antimony-doped cubic-phase SrTiO₃ (Pm-3m) (Sb on 3.7% of Ti sites, 6.2×10²⁰ Sb atoms per cm³), periodic array of neutral dopants, at the undoped r2SCAN lattice, no spin-orbit coupling / LAK on r2SCAN geometries (remark: the same calculation in HSE06 missed its lab check; forms that distort the whole host were lower) / m*_opt (undoped host, rigid bands, same electron concentration) 0.748 m₀ / unscreened intraband plasma energy ħω_p of the dopant-free host with the Fermi level rigidly shifted to the same electron density 1.07 eV
InAlP₂(P-4m2):Se_P 1.56%, 3.4×10²⁰ cm⁻³, ordered alloy, periodic array of neutral dopants, at the undoped r2SCAN lattice, no spin-orbit coupling / LAK on r2SCAN geometries (remark: the same calculation in HSE06 missed its lab check) / m*_opt (undoped host, rigid bands, same electron concentration) 0.452 m₀ / unscreened intraband plasma energy ħω_p of the dopant-free host with the Fermi level rigidly shifted to the same electron density 1.02 eV
AlSb (F-43m) with 6.25% of the Sb atoms replaced by Si (1.1×10²¹ cm⁻³), periodic array of neutral dopants, at the undoped r2SCAN+rVV10 lattice, no spin-orbit coupling / LAK on r2SCAN geometries (remark: the same calculation in HSE06 missed its lab check) / optical effective mass of the undoped host at the same hole concentration in the rigid-band approximation 0.446 m₀ / unscreened plasma energy Ep for an equal density of holes in the frozen band structure of the undoped crystal 1.82 eV
InAlP₂(P-4m2):Se_P 3.12%, 6.8×10²⁰ cm⁻³, ordered alloy, periodic array of neutral dopants, at the undoped r2SCAN lattice, no spin-orbit coupling / r²SCAN (remark: the same calculation in HSE06 missed its lab check) / m*_opt (undoped host, rigid bands, same electron concentration) 0.429 m₀ / unscreened intraband plasma energy ħω_p of the dopant-free host with the Fermi level rigidly shifted to the same electron density 1.48 eV
AlAs (F-43m) with 6.25% of the As atoms replaced by Se (1.4×10²¹ cm⁻³), periodic array of neutral dopants, at the undoped r2SCAN lattice, no spin-orbit coupling / r²SCAN (remark: the same calculation in HSE06 missed its lab check) / m*_opt (undoped host, rigid bands, same electron concentration) 0.440 m₀ / unscreened intraband plasma energy ħω_p of the dopant-free host with the Fermi level rigidly shifted to the same electron density 2.07 eV
Zn-substituted AlAs (F-43m, 1.56% Zn occupancy on the Al site, 3.4×10²⁰ cm⁻³), periodic array of neutral dopants, at the undoped r2SCAN lattice, no spin-orbit coupling / TASK on r2SCAN geometries (remark: the same calculation in HSE06 missed its lab check) / optical effective mass of the undoped host at the same hole concentration in the rigid-band approximation 0.539 m₀ / unscreened plasma energy Ep for an equal density of holes in the frozen band structure of the undoped crystal 0.934 eV
AlAs (F-43m) with Si on 6.25% of the Al sites (1.4×10²¹ cm⁻³), periodic array of neutral dopants, at the undoped r2SCAN lattice, no spin-orbit coupling / TASK on r2SCAN geometries (remark: the same calculation in HSE06 missed its lab check) / m*_opt (undoped host, rigid bands, same electron concentration) 0.421 m₀ / unscreened intraband plasma energy ħω_p of the dopant-free host with the Fermi level rigidly shifted to the same electron density 2.11 eV
heavily H-doped α-Ga₂O₃ (R-3c), [H] = 6.5×10²⁰ cm⁻³ (1.04% of O sites), periodic array of neutral dopants, at the undoped r2SCAN lattice, no spin-orbit coupling / LAK on r2SCAN geometries (remark: the same calculation in HSE06 missed its lab check) / m*_opt (undoped host, rigid bands, same electron concentration) 0.377 m₀ / unscreened intraband plasma energy ħω_p of the dopant-free host with the Fermi level rigidly shifted to the same electron density 1.54 eV
2H-MoS₂ (P63/mmc) with a substitutional Sb_S density of 7.7×10²⁰ cm⁻³ (2.08% of the S sublattice), bulk layered crystal, periodic array of neutral dopants, at the undoped r2SCAN+rVV10 lattice, no spin-orbit coupling / r2SCAN on r2SCAN+rVV10 geometries (remark: the same calculation in HSE06 missed its lab check) / optical effective mass of the undoped host at the same hole concentration in the rigid-band approximation 0.858 m₀ / unscreened plasma energy Ep for an equal density of holes in the frozen band structure of the undoped crystal 1.11 eV
Si3Ge (P-4m2) with Tl on 2.08% of the Si sites (7.5×10²⁰ cm⁻³), ordered alloy, periodic array of neutral dopants, site beside 2 Si and 2 Ge, at the undoped r2SCAN lattice, site symmetry mm2, no spin-orbit coupling / HSE06 on r2SCAN geometries (remark: this method missed its lab check; another form is close in energy, and other methods may prefer it) / optical effective mass of the undoped host at the same hole concentration in the rigid-band approximation 0.348 m₀ / unscreened plasma energy Ep for an equal density of holes in the frozen band structure of the undoped crystal 1.73 eV
BP (F-43m) with 6.25% of the B atoms replaced by Si (2.7×10²¹ cm⁻³), periodic array of neutral dopants, at the undoped r2SCAN lattice, no spin-orbit coupling / r²SCAN (remark: the same calculation in HSE06 missed its lab check) / m*_opt (undoped host, rigid bands, same electron concentration) 0.443 m₀ / unscreened intraband plasma energy ħω_p of the dopant-free host with the Fermi level rigidly shifted to the same electron density 2.89 eV
V-substituted SiGe (F-43m, 3.12% V occupancy on the Ge site, 7.3×10²⁰ cm⁻³), ordered alloy, periodic array of neutral dopants, at the undoped r2SCAN lattice, no spin-orbit coupling / LAK on r2SCAN geometries (remark: the same calculation in HSE06 missed its lab check) / optical effective mass of the undoped host at the same hole concentration in the rigid-band approximation 0.334 m₀ / unscreened plasma energy Ep for an equal density of holes in the frozen band structure of the undoped crystal 1.74 eV